Simulation summary

1. θ-Al2O3, F_O, on the O site with 3 Al neighbours at a mean 1.79 Å, net spin 1 μB at charge 0 and 0 μB at charge -1, in a metastable form at charge -1: HISS (remark: one charge is never the lowest (negative U); such values missed their lab check) relaxation energy in charge state 0, from the equilibrium geometry of charge state -1 2.05 eV, S (q = 0, from the q = -1 geometry) 46, accepting-mode phonon energy ħΩ for charge state 0, along the 0/-1 configuration coordinate 40 meV, relaxation energy in charge state -1, from the equilibrium geometry of charge state 0 1.82 eV, S (q = -1, from the q = 0 geometry) 38, accepting-mode phonon energy ħΩ for charge state -1, along the 0/-1 configuration coordinate 42 meV
2. bixbyite In2O3 in Ia-3, Br on O's site, net spin 1 μB at charge +2 and 0 μB at charge +1: HISS (remark: such values missed their lab check) relaxation energy in charge state +2, from the equilibrium geometry of charge state +1 1.17 eV, S (q = +2, from the q = +1 geometry) 54, accepting-mode phonon energy ħΩ for charge state +2, along the +2/+1 configuration coordinate 19 meV, relaxation energy in charge state +1, from the equilibrium geometry of charge state +2 1.45 eV, S (q = +1, from the q = +2 geometry) 59, accepting-mode phonon energy ħΩ for charge state +1, along the +2/+1 configuration coordinate 22 meV
3. C in Fd-3m, O on C's site, net spin 1 μB at charge +1 and 0 μB at charge 0: r2SCAN meta-GGA (remark: the spin is unsure; may be a broken-symmetry spin state; such values missed their lab check) relaxation energy in charge state +1, from the equilibrium geometry of charge state 0 0.54 eV, S (q = +1, from the q = 0 geometry) 7.4, accepting-mode phonon energy ħΩ for charge state +1, along the +1/0 configuration coordinate 73 meV, relaxation energy in charge state 0, from the equilibrium geometry of charge state +1 0.87 eV, S (q = 0, from the q = +1 geometry) 11, accepting-mode phonon energy ħΩ for charge state 0, along the +1/0 configuration coordinate 78 meV
4. AlN, H_i–B_Al center, net spin 1 μB at charge 0 and 0 μB at charge -1, in a metastable form at charge -1: HSE06 hybrid DFT (remark: one charge is never the lowest (negative U); such values missed their lab check) relaxation energy in charge state 0, from the equilibrium geometry of charge state -1 1.34 eV, S (q = 0, from the q = -1 geometry) 22, accepting-mode phonon energy ħΩ for charge state 0, along the 0/-1 configuration coordinate 58 meV, relaxation energy in charge state -1, from the equilibrium geometry of charge state 0 1.09 eV, S (q = -1, from the q = 0 geometry) 15, accepting-mode phonon energy ħΩ for charge state -1, along the 0/-1 configuration coordinate 68 meV
5. monoclinic ZrO2 in P21/c, Pt on Zr's site, net spin 2 μB at charge +2 and 1 μB at charge +1: r2SCAN meta-GGA (remark: the same atoms are lower as another defect; one charge would lose its carrier to a band; from an extrapolated curve; such values missed their lab check) relaxation energy in charge state +2, from the equilibrium geometry of charge state +1 0.48 eV, S (q = +2, from the q = +1 geometry) 9.9
6. InGaZnO4 in P2/m, #10, Si_Ga–N_O center, with its cations ordered, on the O site with 2 Ga + 2 Zn neighbours at a mean 2.03 Å, net spin 0 μB at charge +2 and 1 μB at charge +1, in a metastable form at charge +2: HSE06 hybrid DFT (remark: a lower electronic state was found; such values missed their lab check) relaxation energy in charge state +2, from the equilibrium geometry of charge state +1 1.22 eV
7. cubic BAs in F-43m, Mn on B's site, net spin 4 μB at charge 0 and 5 μB at charge -1: HISS (remark: such values missed their lab check) relaxation energy in charge state 0, from the equilibrium geometry of charge state -1 0.11 eV, S (q = 0, from the q = -1 geometry) 4.6, accepting-mode phonon energy ħΩ for charge state 0, along the 0/-1 configuration coordinate 23 meV, relaxation energy in charge state -1, from the equilibrium geometry of charge state 0 0.11 eV, S (q = -1, from the q = 0 geometry) 4.5, accepting-mode phonon energy ħΩ for charge state -1, along the 0/-1 configuration coordinate 24 meV
8. BN in F-43m, #216, N_B, net spin 1 μB at charge +1 and 0 μB at charge 0: HSE06 hybrid DFT (remark: such values missed their lab check) relaxation energy in charge state +1, from the equilibrium geometry of charge state 0 0.98 eV, S (q = +1, from the q = 0 geometry) 10, accepting-mode phonon energy ħΩ for charge state +1, along the +1/0 configuration coordinate 92 meV, relaxation energy in charge state 0, from the equilibrium geometry of charge state +1 0.94 eV, S (q = 0, from the q = +1 geometry) 11, accepting-mode phonon energy ħΩ for charge state 0, along the +1/0 configuration coordinate 78 meV
9. bixbyite Sc2O3, Zr_Sc, on the Sc site with 6 O neighbours at a mean 2.12 Å, net spin 0 μB at charge +1 and 1 μB at charge 0: HISS (remark: one charge is never the lowest (negative U); such values missed their lab check) relaxation energy in charge state +1, from the equilibrium geometry of charge state 0 1.46 eV, S (q = +1, from the q = 0 geometry) 32, accepting-mode phonon energy ħΩ for charge state +1, along the +1/0 configuration coordinate 42 meV, accepting-mode phonon energy ħΩ for charge state 0, along the +1/0 configuration coordinate 40 meV, FWHM at 0 K of the luminescence from hole capture by a centre of charge 0 0.64 eV
10. Al8SbAs7 in F-43m, interstitial Si, an ordered alloy: r2SCAN with HSE06 band edges (remark: a lower state may be missing; a charge may not be stable; unreliable, as a larger cell changes the relaxation energy greatly) structural relaxation energy after a defect of charge +1 captures a hole 0.21 eV, mean phonon energy E_ph for capture of a hole by the +1 charge state 35 meV
11. 4H-SiC in P63mc, Fe on Si's site, on the hexagonal site of Si, net spin 3 μB at charge +1 and 4 μB at charge 0: r2SCAN meta-GGA (remark: the spin is unsure; a lower electronic state was found; such values missed their lab check) relaxation energy in charge state +1, from the equilibrium geometry of charge state 0 0.26 eV, S (q = +1, from the q = 0 geometry) 4.0, accepting-mode phonon energy ħΩ for charge state +1, along the +1/0 configuration coordinate 53 meV, relaxation energy in charge state 0, from the equilibrium geometry of charge state +1 0.30 eV, S (q = 0, from the q = +1 geometry) 4.4, accepting-mode phonon energy ħΩ for charge state 0, along the +1/0 configuration coordinate 59 meV
12. CdTe, V_Cd, net spin 1 μB at charge -1 and 0 μB at charge -2: HISS (remark: one charge is never the lowest (negative U); from an extrapolated curve; such values missed their lab check) relaxation energy in charge state -1, from the equilibrium geometry of charge state -2 0.26 eV, S (q = -1, from the q = -2 geometry) 35
13. wurtzite GaN in P63mc, Li on Ga's site next to Sc on Ga's site, net spin 2 μB at charge 0 and 1 μB at charge -1: r2SCAN meta-GGA (remark: the spin is unsure; from an extrapolated curve; such values missed their lab check) relaxation energy in charge state 0, from the equilibrium geometry of charge state -1 0.24 eV, S (q = 0, from the q = -1 geometry) 5.5
14. monoclinic HfO2 in P21/c, interstitial H next to interstitial O, net spin 1 μB at charge +2 and 0 μB at charge +1, in a metastable form at charge +2: HSE06 hybrid DFT (remark: the pair isn't bound at some charges; one charge is only metastable; from an extrapolated curve; such values missed their lab check) relaxation energy in charge state +1, from the equilibrium geometry of charge state +2 1.18 eV, S (q = +1, from the q = +2 geometry) 35
15. ordered Ga0.875Al0.125As in F-43m, #216, Ru_Al, an ordered alloy: DD-RSH-CAM (remark: unreliable, as a larger cell changes the relaxation energy greatly) relaxation energy for electron capture in charge state +1 0.18 eV, average phonon energy for electron capture in charge state +1 23 meV
16. Si2N2O in Cmc21, Sc on Si's site, net spin 1 μB at charge 0 and 0 μB at charge -1: r2SCAN meta-GGA (remark: from an extrapolated curve; such values missed their lab check) relaxation energy in charge state 0, from the equilibrium geometry of charge state -1 0.47 eV, S (q = 0, from the q = -1 geometry) 11
17. CuAu-I ordered In0.5Ga0.5As, Ta_Ga, net spin 0 μB at charge +2 and 1 μB at charge +1: HISS (remark: such values missed their lab check) relaxation energy in charge state +2, from the equilibrium geometry of charge state +1 0.15 eV, S (q = +2, from the q = +1 geometry) 7.1, accepting-mode phonon energy ħΩ for charge state +2, along the +2/+1 configuration coordinate 21 meV, relaxation energy in charge state +1, from the equilibrium geometry of charge state +2 0.16 eV, S (q = +1, from the q = +2 geometry) 6.9, accepting-mode phonon energy ħΩ for charge state +1, along the +2/+1 configuration coordinate 22 meV
18. MgO, Rh_Mg, net spin 1 μB at charge 0 and 2 μB at charge -1: HISS (remark: such values missed their lab check) relaxation energy in charge state 0, from the equilibrium geometry of charge state -1 1.63 eV, S (q = 0, from the q = -1 geometry) 23, accepting-mode phonon energy ħΩ for charge state 0, along the 0/-1 configuration coordinate 65 meV, relaxation energy in charge state -1, from the equilibrium geometry of charge state 0 1.76 eV, S (q = -1, from the q = 0 geometry) 25, accepting-mode phonon energy ħΩ for charge state -1, along the 0/-1 configuration coordinate 65 meV
19. GaAs, V_As–O_As center, net spin 1 μB at charge +1 and 0 μB at charge 0, in a metastable form at charge +1: DD-r2SCAN (remark: one charge is never the lowest (negative U); such values missed their lab check) relaxation energy in charge state 0, from the equilibrium geometry of charge state +1 0.33 eV
20. ZnSe, V_Zn, net spin 1 μB at charge +1 and 0 μB at charge 0: DD-r2SCAN (remark: the same atoms are lower as another defect; from an extrapolated curve; such values missed their lab check) relaxation energy in charge state +1, from the equilibrium geometry of charge state 0 0.24 eV, S (q = +1, from the q = 0 geometry) 19
21. β-Ga2O3 in C2/m, #12, Na_Ga, on the Ga site with 6 O neighbours at a mean 2.00 Å, net spin 2 μB at charge +2 and 1 μB at charge +1: r2SCAN meta-GGA (remark: one charge would lose its carrier to a band; from an extrapolated curve; such values missed their lab check) relaxation energy in charge state +2, from the equilibrium geometry of charge state +1 0.50 eV, S (q = +2, from the q = +1 geometry) 12
22. Si, Sb_Si–Bi_Si center, net spin 1 μB at charge +1 and 0 μB at charge 0: HSE06 hybrid DFT (remark: it has rearranged away from the named sites; the pair isn't bound at some charges; such values missed their lab check) relaxation energy in charge state +1, from the equilibrium geometry of charge state 0 0.43 eV
23. diamond-cubic Ge in Fd-3m, As on Ge's site next to Bi on Ge's site, net spin 0 μB at charge +2 and 1 μB at charge +1: DD-r2SCAN (remark: one charge is never the lowest (negative U); the pair isn't bound at some charges; such values missed their lab check) relaxation energy in charge state +2, from the equilibrium geometry of charge state +1 0.12 eV, S (q = +2, from the q = +1 geometry) 10, accepting-mode phonon energy ħΩ for charge state +2, along the +2/+1 configuration coordinate 12 meV, accepting-mode phonon energy ħΩ for charge state +1, along the +2/+1 configuration coordinate 9 meV, FWHM at 0 K of the luminescence from hole capture by a centre of charge +1 0.10 eV
24. alpha-quartz SiO2, C_O–As_Si center, net spin 0 μB at charge -1 and 1 μB at charge -2, in a metastable form at charge -1: HISS (remark: it has rearranged away from the named sites; one charge is never the lowest (negative U); the pair isn't bound at some charges; such values missed their lab check) relaxation energy in charge state -1, from the equilibrium geometry of charge state -2 2.53 eV, S (q = -1, from the q = -2 geometry) 85, accepting-mode phonon energy ħΩ for charge state -1, along the -1/-2 configuration coordinate 27 meV, accepting-mode phonon energy ħΩ for charge state -2, along the -1/-2 configuration coordinate 30 meV, FWHM at 0 K of the luminescence from hole capture by a centre of charge -2 0.65 eV